First-principles data

Ca- and Mo-codoped o-ZrO2 (Pca2₁), Ca at 3.12% and Mo at 3.12% of the cation sublattice, stress-free, one quasi-random Zr30CaMoO64 cell, uniform polarization reversal with oxygen crossing the cation planes, through Pbcm by LDA (remark: not checked against measurements) => ferroelectric switching barrier 127.0 meV per formula unit, total energy change on polarization reversal with the dopant configuration frozen 0.2 meV per formula unit, spontaneous polarisation along c, taken as half the switched charge 66.5 μC/cm²
wurtzite AlN with compensating vacancies on 4.17% of the cation sites and compensating vacancies on 4.17% of the N sites, stress-free, Al46N46 cell, uniform polarization reversal through the layered hexagonal structure by r2SCAN+rVV10 (remark: not checked against measurements) => ferroelectric switching barrier 140.4 meV per formula unit, total energy change on polarization reversal with the dopant configuration frozen -0.1 meV per formula unit
polar Pca2₁ phase of Hf0.5Zr0.5O2 with 18.8 cat.% Sb and compensating vacancies on 4.69% of O sites, stress-free, one quasi-random Hf13Zr13Sb6O61 cell, uniform polarization reversal with oxygen crossing the cation planes, through Pbcm by r2SCAN+rVV10 (remark: not checked against measurements) => ferroelectric switching barrier 167.2 meV per formula unit, total energy change on polarization reversal with the dopant configuration frozen 58.9 meV per formula unit, spontaneous polarisation along c, taken as half the switched charge 73.6 μC/cm²
polar orthorhombic (Pca21) HfO2 with W on 6.25% of the cation sites and compensating vacancies on 3.12% of the cation sites, stress-free, one quasi-random Hf29W2O64 cell, uniform polarization reversal with oxygen crossing the cation planes, through Pbcm by LDA (remark: not checked against measurements) => ferroelectric switching barrier 151.9 meV per formula unit, total energy change on polarization reversal with the dopant configuration frozen 2.9 meV per formula unit, spontaneous polarisation along c, taken as half the switched charge 67.3 μC/cm²
polar Pca2₁ phase of HfO2 with 3.12 cat.% Sr and compensating vacancies on 1.56% of O sites, (001) film at -1% biaxial strain, one quasi-random Hf31SrO63 cell, uniform polarization reversal through the tetragonal structure by LDA (remark: not checked against measurements; the tetragonal structure is distorted) => ferroelectric switching barrier 69.0 meV per formula unit, total energy change on polarization reversal with the dopant configuration frozen 31.3 meV per formula unit, spontaneous polarisation along c, taken as half the switched charge 54.3 μC/cm²
polar Pca2₁ phase of Hf0.5Zr0.5O2 with 9.38 cat.% Ni and compensating vacancies on 4.69% of O sites, stress-free, one quasi-random Zr15Hf14Ni3O61 cell, uniform polarization reversal with oxygen crossing the cation planes, through Pbcm by r2SCAN (remark: not checked against measurements) => ferroelectric switching barrier 162.0 meV per formula unit, total energy change on polarization reversal with the dopant configuration frozen 40.7 meV per formula unit, spontaneous polarisation along c, taken as half the switched charge 72.3 μC/cm²
Pca2₁ ZrO2 with 6.25% Ce on the cation sites, (111) film at +3% biaxial strain, one quasi-random Zr30Ce2O64 cell, lowest unconstrained path found for polarization reversal in 32 formula units by r2SCAN+rVV10 (remark: not checked against measurements; its saddle is one of uniform reversal) => ferroelectric switching barrier 3.0 meV per formula unit
wurtzite AlN with Mg on 16.7% of the cation sites and Hf on 16.7% of the cation sites, stress-free, one quasi-random Al32Mg8Hf8N48 cell, uniform polarization reversal through the layered hexagonal structure by r2SCAN (remark: not checked against measurements) => ferroelectric switching barrier 109.3 meV per formula unit, total energy change on polarization reversal with the dopant configuration frozen -5.8 meV per formula unit, spontaneous polarisation along c, taken as half the switched charge 116.7 μC/cm²